compound  space group  method  result
Cu₈Ge  I4/mmm, No. 139  first-order quasi-harmonic phonons in HSE06 (with r2SCAN's k-mesh correction)  fraction of the positive contribution to thermal expansion canceled by modes with negative Grüneisen parameters at 300 K (HSE06) 0.00 %
MoTmO₄  C2/c, No. 15  DFT-HSE06  fraction of the positive contribution to thermal expansion canceled by modes with negative Grüneisen parameters at 300 K (HSE06) 0.00 %; average linear thermal expansion coefficient at 300 K (HSE06, full QHA) 8.4 10⁻⁶/K; thermoelastic relaxation strength Δ_TE (HSE06, T = 300 K) 10.61 parts per thousand